When the InGaAs2 (110)/ErSb interface is calculated with r2SCAN, the interface energy E_int is -0.39 J m⁻². We ran r2SCAN+rVV10 with HSE06 band edges on Fm-3m Cu(110) on P63/mmc Zr2N2S(10-10) (remark: this method failed a lab check: a barrier's change between two metals on one substrate) and found that its ΦBn is 0.13 eV and its ΦBp is 1.30 eV. When the O-terminated diamond (111)/YSi interface is calculated with r2SCAN with HSE06 band edges (remark: this method failed its lab check), the ΦBn is 2.69 eV and the ΦBp is 2.60 eV. When Sc2Te3 (001) (Fddd) with a SrSnO3 (001) (Pnma) overlayer is calculated with r2SCAN+rVV10 with HSE06 band edges, the valence band discontinuity ΔEv (positive if higher in SrSnO3) is -3.62 eV and the conduction band discontinuity ΔEc (positive if higher in SrSnO3) is -0.37 eV. When Zn substituting for Ga at the Au(001)/GaAs(001) interface (1.56×10¹⁴ atoms/cm²) is calculated with r2SCAN (remark: an idealized interface; this method failed its lab check on Si and Ge), the E_rel (Ga site, GaAs interior, main interface site = 0) is 0.68 eV, the E(Ga site, 7th GaAs atomic layer) − E(main interface site) is 0.57 eV, the energy relative to the main interface site (Ga site, third atomic layer of GaAs) is 0.29 eV and the E(Ga site, 1st atomic layer of GaAs) − E(main interface site) is 0.00 eV. When MoTeS/CdI2 bilayer is calculated with r2SCAN+rVV10 with HSE06 band edges, the conduction band discontinuity ΔEc (positive if higher in MoTeS) is -1.174 eV. We ran r2SCAN+rVV10 on ZnGeAs2 (101) (I-42d) on InP (110) (F-43m) and found that its ideal work of separation is 0.89 J m⁻², its d_min (film–substrate) is 2.26 Å and its interface dipole barrier is -0.08 eV. We ran r2SCAN on the Si (111)/PtSi interface, with Mo segregation and found that its interface energy E_int is 0.73 J m⁻².